Calculated properties

formula  case  theory  remark  result
Ba-alloyed SrTiO₃ perovskite with 3 Ba on the Sr sublattice per 4 formula units  lowest arrangement found, (001) film at 0% biaxial strain, space group Pm  LDA  not checked against measurements; for one orientation of the dopants  energy of the strained cell relative to the stress-free cell 0.0 meV per formula unit; mean in-plane stress (positive for tension) -0.1 GPa
rutile-type TiO₂  (111) epitaxial film at a biaxial misfit strain of -2%, C2/m phase  LDA  not checked against measurements  energy of the strained cell relative to the stress-free cell 34.8 meV per formula unit; mean in-plane stress (positive for tension) -9.6 GPa
perovskite BaTiO3  (111) film at -2% biaxial strain, space group R3m  LDA  not checked against measurements  energy of the strained cell relative to the stress-free cell 56.3 meV per formula unit; mean in-plane stress (positive for tension) -8.0 GPa
rutile-type TiO₂ with 1 Ge substituted for Ti per 8 formula units  (110) film coherently strained to SnO₂, space group P1  LDA  not checked against measurements; for one orientation of the dopants  energy of the strained cell relative to the stress-free cell 364.8 meV per formula unit; mean in-plane stress (positive for tension) 20.3 GPa; in-plane strain imposed via the basal lattice parameter (positive = tensile) 4.23 %; in-plane strain imposed via lattice parameter c (positive = tensile) 9.47 %
Al-doped rutile TiO₂ with 1 Al replacing Ti and 1 interstitial H per 8 formula units  lowest-energy configuration found, (101) film coherently strained to MoO₂, space group P1  r2SCAN+rVV10  not checked against measurements; for one orientation of the dopants  energy of the strained cell relative to the stress-free cell 101.1 meV per formula unit; mean in-plane stress (positive for tension) 10.3 GPa; in-plane strain imposed via the basal lattice parameter (positive = tensile) 5.88 %; in-plane strain imposed via lattice parameter c (positive = tensile) -5.50 %
Ruddlesden-Popper form of Sr₄Ti₃O₁₀  (001) film at +1% biaxial strain, space group Fmm2  PBEsol  not checked against measurements; its symmetry isn't settled  energy of the strained cell relative to the stress-free cell 35.8 meV per formula unit; mean in-plane stress (positive for tension) 2.5 GPa
rutile-structured TiO₂ with Al-for-Ti and F-for-O substitutions (1 and 1, respectively, per 8-f.u. supercell)  lowest-energy configuration found, (110) film coherently strained to MoO₂, space group P1  PBEsol  not checked against measurements  energy of the strained cell relative to the stress-free cell 153.9 meV per formula unit; mean in-plane stress (positive for tension) -5.9 GPa; in-plane strain imposed via the basal lattice parameter (positive = tensile) 5.74 %; in-plane strain imposed via lattice parameter c (positive = tensile) -5.50 %
rutile-type TiO₂  (100) film strained 25% of the way to the lattice of RuO2, space group Pnnm  r2SCAN+rVV10  not checked against measurements; its symmetry isn't settled  energy of the strained cell relative to the stress-free cell 6.9 meV per formula unit; mean in-plane stress (positive for tension) 2.4 GPa; in-plane strain imposed via the basal lattice parameter (positive = tensile) -0.64 %; in-plane strain imposed via lattice parameter c (positive = tensile) 1.32 %
perovskite CaTiO3  (111) film at 0% biaxial strain, space group Pmn21  PBEsol  not checked against measurements  energy of the strained cell relative to the stress-free cell 2.5 meV per formula unit; mean in-plane stress (positive for tension) 0.9 GPa
Al-substituted anatase TiO₂ with 2 Al on the Ti sublattice and 1 vacancy on the O sublattice per 8 f.u.  lowest arrangement found, (001) film at 0% biaxial strain, space group P-1  LDA  not checked against measurements; the anatase cell is partly reconstructed; its symmetry isn't settled  energy of the strained cell relative to the stress-free cell 0.0 meV per formula unit; mean in-plane stress (positive for tension) 0.0 GPa
rutile TiO₂ supercell (8 formula units) containing 1 oxygen vacancy and 2 La substituting for Ti  (110) film, biaxial strain ε = 0%, minimum-energy configuration among those sampled, P1  LDA  not checked against measurements; the rutile cell is partly reconstructed; for one orientation of the dopants  energy of the strained cell relative to the stress-free cell 0.0 meV per formula unit; mean in-plane stress (positive for tension) 0.0 GPa
rutile TiO2 with 2 Al for Ti and 1 O vacancy in 8 formula units  lowest arrangement found, (110) film strained 50% of the way to the lattice of SnO2, space group Cm  LDA  not checked against measurements  energy of the strained cell relative to the stress-free cell 103.4 meV per formula unit; mean in-plane stress (positive for tension) 13.4 GPa; in-plane strain imposed via the basal lattice parameter (positive = tensile) 2.45 %; in-plane strain imposed via lattice parameter c (positive = tensile) 4.52 %
perovskite SrHfO3  (001) film at +1% biaxial strain, space group Pnma  r2SCAN+rVV10  not checked against measurements  energy of the strained cell relative to the stress-free cell 13.3 meV per formula unit; mean in-plane stress (positive for tension) 3.3 GPa
Be-doped rock-salt MgO (4 Be replacing Mg in 16 formula units)  single SQS, (111) film coherently strained to VN, space group P1  LDA  not checked against measurements; for one orientation of the dopants  energy of the strained cell relative to the stress-free cell 12.1 meV per formula unit; mean in-plane stress (positive for tension) -5.2 GPa; biaxial misfit strain (+ tensile, − compressive) -1.90 %
rock-salt polymorph of MgO  (001) film clamped to the lattice of TiN, space group Fm-3m  PBEsol  not checked against measurements; functionals give different space groups  energy of the strained cell relative to the stress-free cell 0.1 meV per formula unit; mean in-plane stress (positive for tension) -0.6 GPa; biaxial misfit strain (+ tensile, − compressive) -0.16 %
perovskite modification of SrTiO₃  (001) film clamped to the lattice of BaSnO3, space group Ima2  LDA  not checked against measurements  energy of the strained cell relative to the stress-free cell 263.8 meV per formula unit; mean in-plane stress (positive for tension) 9.8 GPa; biaxial misfit strain (+ tensile, − compressive) 6.00 %
rutile TiO₂ supercell (16 formula units) containing 1 oxygen vacancy and 2 Al substituting for Ti  lowest arrangement found, (001) film at -2% biaxial strain, space group Fmm2  LDA  not checked against measurements; the rutile cell can't hold a distortion that may lower it  energy of the strained cell relative to the stress-free cell 26.0 meV per formula unit; mean in-plane stress (positive for tension) -7.2 GPa
perovskite SrTiO3  (111) film at +1% biaxial strain, space group Cc  LDA  not checked against measurements  energy of the strained cell relative to the stress-free cell 11.7 meV per formula unit; mean in-plane stress (positive for tension) 3.3 GPa
rutile TiO2 with 1 Ge for Ti in 8 formula units  (110) film at -2% biaxial strain, space group C2/m  PBEsol  not checked against measurements; for one orientation of the dopants  energy of the strained cell relative to the stress-free cell 45.7 meV per formula unit; mean in-plane stress (positive for tension) -12.1 GPa
rutile TiO2  (111) film strained 50% of the way to the lattice of RhO2, space group C2/m  LDA  not checked against measurements; its symmetry isn't settled  energy of the strained cell relative to the stress-free cell 7.8 meV per formula unit; mean in-plane stress (positive for tension) -2.6 GPa; in-plane strain imposed via the basal lattice parameter (positive = tensile) -1.35 %; in-plane strain imposed via lattice parameter c (positive = tensile) 2.43 %
TiO₂ (anatase)  pseudomorphic (001) layer on LaNiO₃, I41/amd symmetry  PBEsol  not checked against measurements  energy of the strained cell relative to the stress-free cell 2.8 meV per formula unit; mean in-plane stress (positive for tension) 1.9 GPa; biaxial misfit strain (+ tensile, − compressive) 0.68 %
rutile-type TiO₂ with 1 Si substituted for Ti per 8 formula units  pseudomorphic (101) layer on IrO₂, P-1 symmetry  LDA  not checked against measurements  energy of the strained cell relative to the stress-free cell 4.4 meV per formula unit; mean in-plane stress (positive for tension) 0.6 GPa; in-plane strain imposed via the basal lattice parameter (positive = tensile) -1.48 %; in-plane strain imposed via lattice parameter c (positive = tensile) 8.46 %
perovskite modification of CaTiO₃  pseudomorphic (001) layer on SrVO₃, P21/m symmetry  PBEsol  not checked against measurements; its symmetry isn't settled  energy of the strained cell relative to the stress-free cell 0.7 meV per formula unit; mean in-plane stress (positive for tension) 0.9 GPa; biaxial misfit strain (+ tensile, − compressive) 0.18 %
Hf-alloyed SrTiO₃ perovskite with 1 Hf on the Ti sublattice per 4 formula units  (001) epitaxial film at a biaxial misfit strain of -1%, P1 phase  PBEsol  not checked against measurements; functionals give different space groups; for one orientation of the dopants  energy of the strained cell relative to the stress-free cell 1.9 meV per formula unit; mean in-plane stress (positive for tension) -1.0 GPa